## Ga1 O8 Sc1 V2 in No. 2
DFT (r2SCAN) results
harmonic average of the effective mass of holes over crystal directions: 2.481 m_e

## Ga4 S1 Se3 in No. 186, at 1.5 GPa
AK13 results
harmonic average of the effective mass of holes over crystal directions: 0.501 m_e